DFT results

DFT (r2SCAN) predicts that an O atom (bonded to 1 In and 2 Ga; 3.04 Å from the defect) at an O vacancy (charge 0; the missing O was bonded to 2 In and 2 Ga; nearest metals In at 2.0 Å, Ga at 2.0 Å, Ga at 2.4 Å, In at 2.9 Å and In at 3.4 Å) in amorphous In-Ga oxide (In:Ga = 1:1) (remark: not checked against measurements; a learned potential made the glass; with the core hole its sign may differ) has an initial-state O 1s binding-energy shift (relative to its element's mean in the defect-free film) of 0.14 eV and an initial-state O 1s binding-energy shift (relative to the same atom without the defect) of 0.17 eV.

DFT (r2SCAN) predicts that an O atom (bonded to 3 In and 1 Ga; 2.54 Å from the defect) at an O vacancy holding two H (charge 0; as two H on metals; the missing O was bonded to 2 In and 1 Ga; nearest metals Ga at 1.9 Å, In at 2.0 Å, In at 2.1 Å, In at 3.4 Å and In at 3.8 Å) in amorphous In-Ga oxide (In:Ga = 2:1) (remark: not checked against measurements; a learned potential made the glass; the structure isn't a minimum in HSE06; includes a lasting rearrangement of the glass; with the core hole its sign may differ) has an initial-state O 1s binding-energy shift (relative to its element's mean in the defect-free film) of 0.40 eV and an initial-state O 1s binding-energy shift (relative to the same atom without the defect) of 0.04 eV.

DFT (r2SCAN) predicts that an O atom (bonded to 2 In and 1 Ga; 3.78 Å from the defect) at an O vacancy holding two H (charge +2; as one H on metal and a hydroxyl; the missing O was bonded to 4 In; nearest metals In at 2.2 Å, In at 2.2 Å, In at 2.2 Å, In at 2.7 Å and In at 3.8 Å) in amorphous oxide of In and Ga in the atomic ratio 3:1 (remark: not checked against measurements; a learned potential made the glass; without the cell's charged background, about 0.2 eV higher per unit of positive charge; with the core hole its sign may differ) has an initial-state O 1s binding-energy shift (relative to its element's mean in the defect-free film) of 0.24 eV and an initial-state O 1s binding-energy shift (relative to the same atom without the defect) of 0.24 eV.

DFT (r2SCAN) gives an O atom (neighbours Ga at 1.88 Å (which has 4 O), Ga at 1.88 Å (4 O), Ga at 2.05 Å (5 O)) in a-In–Ga–Zn–O with cation ratio In:Ga:Zn = 3:2:1 (defect-free, quenched sample 3) (remark: not checked against measurements; a learned potential made the glass) an initial-state O 1s binding-energy shift (relative to its element's mean in the defect-free film) of 0.27 eV.

DFT (r2SCAN) predicts that an O atom (bonded to 3 In; to 4 In without the defect; 2.36 Å from the defect) at an O vacancy holding one H (charge +1; as H on metal; the missing O was bonded to 3 In; nearest metals In at 1.9 Å, In at 2.1 Å, In at 2.3 Å, In at 3.1 Å and Ga at 3.3 Å) in a-In–Ga–Zn–O with cation ratio In:Ga:Zn = 2:1:1 (remark: not checked against measurements; a learned potential made the glass; without the cell's charged background, about 0.2 eV higher per unit of positive charge; with the core hole its sign may differ) has an initial-state O 1s binding-energy shift (relative to its element's mean in the defect-free film) of 0.26 eV and an initial-state O 1s binding-energy shift (relative to the same atom without the defect) of -0.04 eV.

DFT (r2SCAN) gives an O atom (bonded to 2 In and 1 Ga; 3.12 Å from the defect) at an O vacancy (charge +2; the missing O was bonded to 2 In and 1 Ga; nearest metals Ga at 1.8 Å, In at 2.0 Å, In at 2.5 Å, In at 3.4 Å and Zn at 3.5 Å) in a-In–Ga–Zn–O with cation ratio In:Ga:Zn = 3:1:1 (remark: not checked against measurements; a learned potential made the glass; includes a lasting rearrangement of the glass; without the cell's charged background, about 0.2 eV higher per unit of positive charge; with the core hole its sign may differ) an initial-state O 1s binding-energy shift (relative to its element's mean in the defect-free film) of 0.15 eV and an initial-state O 1s binding-energy shift (relative to the same atom without the defect) of 0.07 eV.

DFT (r2SCAN) gives an O atom (bonded to 2 In and 1 Zn; to 2 In and 2 Zn without the defect; 3.93 Å from the defect) at an O vacancy (charge 0; the missing O was bonded to 2 In and 1 Zn; nearest metals Zn at 1.6 Å, In at 1.7 Å, In at 1.8 Å, In at 3.3 Å and Zn at 3.6 Å) in amorphous oxide of In and Zn in the atomic ratio 1:2 (remark: not checked against measurements; a learned potential made the glass; with the core hole its sign may differ) an initial-state O 1s binding-energy shift (relative to its element's mean in the defect-free film) of 0.06 eV and an initial-state O 1s binding-energy shift (relative to the same atom without the defect) of -0.04 eV.

DFT (r2SCAN) gives an O atom (bonded to 3 In; 3.52 Å from the defect) at interstitial H (charge -1; as H on metal; nearest metals In at 1.7 Å, Zn at 1.8 Å, In at 2.1 Å, In at 3.3 Å and In at 3.4 Å) in amorphous In-Zn oxide (In:Zn = 2:1) (remark: not checked against measurements; a learned potential made the glass; usually not the lowest form at this charge; without the cell's charged background, about 0.2 eV higher per unit of positive charge; with the core hole its sign may differ) an initial-state O 1s binding-energy shift (relative to its element's mean in the defect-free film) of -0.05 eV and an initial-state O 1s binding-energy shift (relative to the same atom without the defect) of 0.14 eV.

DFT (r2SCAN) predicts that an O atom (bonded to 1 Ga and 3 Zn; 3.98 Å from the defect) at interstitial H (charge -1; as a hydroxyl; nearest metals Ga at 2.3 Å, Ga at 2.5 Å, Ga at 2.5 Å, Zn at 3.0 Å and Zn at 3.5 Å) in amorphous Ga-Zn oxide (Ga:Zn = 1:2) (remark: not checked against measurements; a learned potential made the glass; metals trap two of the electrons, and in HSE06 such forms are almost never as stable as charge +1; without the cell's charged background, about 0.2 eV higher per unit of positive charge; with the core hole its sign may differ) has an initial-state O 1s binding-energy shift (relative to its element's mean in the defect-free film) of 0.03 eV and an initial-state O 1s binding-energy shift (relative to the same atom without the defect) of -0.15 eV.

DFT (r2SCAN) predicts that an O atom (bonded to 1 Ga and 2 Zn; 2.96 Å from the defect) at interstitial H (charge +1; as a hydroxyl; nearest metals Zn at 2.3 Å, Zn at 2.4 Å, Zn at 2.4 Å, Ga at 2.6 Å and Zn at 3.1 Å) in amorphous oxide of Ga and Zn in the atomic ratio 1:5 (remark: not checked against measurements; a learned potential made the glass; includes a lasting rearrangement of the glass; without the cell's charged background, about 0.2 eV higher per unit of positive charge; with the core hole its sign may differ) has an initial-state O 1s binding-energy shift (relative to its element's mean in the defect-free film) of -0.26 eV and an initial-state O 1s binding-energy shift (relative to the same atom without the defect) of -0.01 eV.

DFT (r2SCAN) gives an O atom (bonded to 2 Ga and 2 Zn; 2.62 Å from the defect) at an O vacancy (charge +2; the missing O was bonded to 3 Ga and 1 Zn; nearest metals Ga at 2.4 Å, Ga at 2.4 Å, Ga at 2.5 Å, Zn at 2.7 Å and Zn at 3.0 Å) in amorphous oxide of Ga and Zn in the atomic ratio 2:1 (remark: not checked against measurements; a learned potential made the glass; includes a lasting rearrangement of the glass; without the cell's charged background, about 0.2 eV higher per unit of positive charge; with the core hole its sign may differ) an initial-state O 1s binding-energy shift (relative to its element's mean in the defect-free film) of 0.39 eV and an initial-state O 1s binding-energy shift (relative to the same atom without the defect) of 0.47 eV.

DFT (r2SCAN) predicts that an O atom (bonded to 2 Ga and 1 Zn; 2.85 Å from the defect) at an O vacancy (charge +2; the missing O was bonded to 1 In, 2 Ga and 1 Zn; nearest metals In at 2.0 Å, Ga at 2.0 Å, Zn at 2.2 Å, Ga at 2.4 Å and Ga at 3.4 Å) in amorphous In-Ga-Zn oxide (In:Ga:Zn = 2:3:1) (remark: not checked against measurements; a learned potential made the glass; includes a lasting rearrangement of the glass; without the cell's charged background, about 0.2 eV higher per unit of positive charge; with the core hole its sign may differ) has an initial-state O 1s binding-energy shift (relative to its element's mean in the defect-free film) of -0.20 eV and an initial-state O 1s binding-energy shift (relative to the same atom without the defect) of -0.15 eV.

DFT (r2SCAN) predicts that an O atom (bonded to 1 In and 2 Ga; 2.78 Å from the defect) at interstitial H (charge +1; as a hydroxyl; nearest metals Zn at 2.2 Å, Zn at 2.6 Å, Ga at 2.7 Å, Ga at 2.8 Å and In at 2.9 Å) in a-In–Ga–Zn–O with cation ratio In:Ga:Zn = 1:2:1 (remark: not checked against measurements; a learned potential made the glass; without the cell's charged background, about 0.2 eV higher per unit of positive charge; with the core hole its sign may differ) has an initial-state O 1s binding-energy shift (relative to its element's mean in the defect-free film) of 0.26 eV and an initial-state O 1s binding-energy shift (relative to the same atom without the defect) of -0.10 eV.

DFT (r2SCAN) predicts that an O atom (bonded to 1 Ga and 3 Zn; 3.81 Å from the defect) at interstitial H (charge +1; as a hydroxyl; nearest metals In at 2.5 Å, Zn at 2.5 Å, Zn at 2.5 Å, Ga at 2.8 Å and Zn at 3.1 Å) in amorphous form of InGaZnO4 (remark: not checked against measurements; a learned potential made the glass; without the cell's charged background, about 0.2 eV higher per unit of positive charge; with the core hole its sign may differ) has an initial-state O 1s binding-energy shift (relative to its element's mean in the defect-free film) of -0.07 eV and an initial-state O 1s binding-energy shift (relative to the same atom without the defect) of 0.19 eV.

DFT (r2SCAN) predicts that an O atom (bonded to 2 Ga and 1 Zn; 3.16 Å from the defect) at interstitial H (charge +1; as a hydroxyl; nearest metals Ga at 2.4 Å, Zn at 2.4 Å, Ga at 2.7 Å, Ga at 2.7 Å and Zn at 2.9 Å) in amorphous Ga-Zn oxide (Ga:Zn = 1:1) (remark: not checked against measurements; a learned potential made the glass; includes a lasting rearrangement of the glass; without the cell's charged background, about 0.2 eV higher per unit of positive charge; with the core hole its sign may differ) has an initial-state O 1s binding-energy shift (relative to its element's mean in the defect-free film) of 0.25 eV and an initial-state O 1s binding-energy shift (relative to the same atom without the defect) of 0.07 eV.

DFT (r2SCAN) gives an O atom (neighbours In at 2.07 Å (which has 5 O), In at 2.09 Å (5 O), In at 2.12 Å (5 O)) in amorphous oxide of In and Zn in the atomic ratio 5:1 (defect-free, quenched sample 7) (remark: not checked against measurements; a learned potential made the glass) an initial-state O 1s binding-energy shift (relative to its element's mean in the defect-free film) of 0.07 eV.

DFT (r2SCAN) predicts that an O atom (bonded to 3 In; 2.70 Å from the defect) at an O vacancy (charge +2; the missing O was bonded to 4 In; nearest metals In at 2.3 Å, In at 2.5 Å, In at 2.5 Å, In at 3.1 Å and In at 3.6 Å) in a-In–Ga–Zn–O with cation ratio In:Ga:Zn = 10:1:1 (remark: not checked against measurements; a learned potential made the glass; without the cell's charged background, about 0.2 eV higher per unit of positive charge; with the core hole its sign may differ) has an initial-state O 1s binding-energy shift (relative to its element's mean in the defect-free film) of -0.26 eV and an initial-state O 1s binding-energy shift (relative to the same atom without the defect) of 0.08 eV.

DFT (r2SCAN) predicts that an O atom (bonded to 1 Ga and 3 Zn; 3.50 Å from the defect) at interstitial H (charge -1; as a hydroxyl; nearest metals Zn at 2.2 Å, In at 2.4 Å, In at 2.6 Å, Zn at 2.7 Å and Zn at 2.8 Å) in a-In–Ga–Zn–O with cation ratio In:Ga:Zn = 2:1:3 (remark: not checked against measurements; a learned potential made the glass; it may ionize in a larger cell; metals trap two of the electrons, and in HSE06 such forms are almost never as stable as charge +1; without the cell's charged background, about 0.2 eV higher per unit of positive charge; with the core hole its sign may differ) has an initial-state O 1s binding-energy shift (relative to its element's mean in the defect-free film) of -0.17 eV and an initial-state O 1s binding-energy shift (relative to the same atom without the defect) of -0.04 eV.

DFT (r2SCAN) gives an O atom (bonded to 3 Ga; 3.44 Å from the defect) (the lower in shift of 2 such) at an O vacancy (charge +2; the missing O was bonded to 3 Ga; nearest metals Ga at 2.1 Å, Ga at 2.2 Å, Ga at 3.0 Å, Ga at 3.1 Å and Ga at 3.3 Å) in amorphous Ga2O3 (remark: not checked against measurements; a learned potential made the glass; without the cell's charged background, about 0.2 eV higher per unit of positive charge; with the core hole its sign may differ) an initial-state O 1s binding-energy shift (relative to its element's mean in the defect-free film) of 0.14 eV and an initial-state O 1s binding-energy shift (relative to the same atom without the defect) of 0.30 eV.

DFT (r2SCAN) predicts that an O atom (bonded to 1 In and 2 Ga; 2.83 Å from the defect) at interstitial H (charge -1; as H on metal; nearest metals Ga at 1.7 Å, In at 2.1 Å, Ga at 2.5 Å, Ga at 3.1 Å and Ga at 3.4 Å) in amorphous oxide of In and Ga in the atomic ratio 1:2 (remark: not checked against measurements; a learned potential made the glass; usually not the lowest form at this charge; without the cell's charged background, about 0.2 eV higher per unit of positive charge; with the core hole its sign may differ) has an initial-state O 1s binding-energy shift (relative to its element's mean in the defect-free film) of -0.52 eV and an initial-state O 1s binding-energy shift (relative to the same atom without the defect) of -0.03 eV.

DFT (r2SCAN) gives an O atom (bonded to 3 Ga and 1 Zn; 3.47 Å from the defect) at interstitial H (charge -1; as H on metal; nearest metals Zn at 1.7 Å, Ga at 1.7 Å, Zn at 2.5 Å, Ga at 2.9 Å and Ga at 3.1 Å) in amorphous oxide of Ga and Zn in the atomic ratio 5:1 (remark: not checked against measurements; a learned potential made the glass; usually not the lowest form at this charge; without the cell's charged background, about 0.2 eV higher per unit of positive charge; with the core hole its sign may differ) an initial-state O 1s binding-energy shift (relative to its element's mean in the defect-free film) of -0.19 eV and an initial-state O 1s binding-energy shift (relative to the same atom without the defect) of -0.14 eV.

DFT (r2SCAN) predicts that an O atom (bonded to 2 In and 2 Ga; 2.76 Å from the defect) at an O vacancy holding one H (charge +1; as H on metal; the missing O was bonded to 1 In and 3 Ga; nearest metals Ga at 1.9 Å, Ga at 2.1 Å, Ga at 2.5 Å, In at 2.5 Å and Ga at 3.2 Å) in a-In–Ga–Zn–O with cation ratio In:Ga:Zn = 1:4:1 (remark: not checked against measurements; a learned potential made the glass; without the cell's charged background, about 0.2 eV higher per unit of positive charge; with the core hole its sign may differ) has an initial-state O 1s binding-energy shift (relative to its element's mean in the defect-free film) of -0.09 eV and an initial-state O 1s binding-energy shift (relative to the same atom without the defect) of 0.28 eV.

DFT (r2SCAN) gives an O atom (neighbours In at 2.06 Å (which has 5 O), In at 2.08 Å (5 O), In at 2.17 Å (4 O); 2.54 Å from the defect) at interstitial H (charge -1; as H on metal; nearest metals In at 1.9 Å, Zn at 2.0 Å, In at 2.2 Å, In at 3.0 Å and In at 3.4 Å) in amorphous In-Zn oxide (In:Zn = 1:1) (remark: not checked against measurements; a learned potential made the glass; usually not the lowest form at this charge; includes a lasting rearrangement of the glass; without the cell's charged background, about 0.2 eV higher per unit of positive charge; with the core hole its sign may differ) an initial-state O 1s binding-energy shift (relative to its element's mean in the defect-free film) of -0.32 eV and an initial-state O 1s binding-energy shift (relative to the same atom without the defect) of -0.53 eV.

DFT (r2SCAN) gives an O atom (bonded to 1 In, 1 Ga and 2 Zn; 2.53 Å from the defect) at interstitial H (charge -1; as H on metal; nearest metals In at 1.8 Å, Zn at 1.9 Å, Ga at 2.7 Å, Zn at 2.8 Å and In at 3.6 Å) in amorphous In-Ga-Zn oxide (In:Ga:Zn = 2:1:2) (remark: not checked against measurements; a learned potential made the glass; usually not the lowest form at this charge; includes a lasting rearrangement of the glass; without the cell's charged background, about 0.2 eV higher per unit of positive charge; with the core hole its sign may differ) an initial-state O 1s binding-energy shift (relative to its element's mean in the defect-free film) of 0.38 eV and an initial-state O 1s binding-energy shift (relative to the same atom without the defect) of 0.00 eV.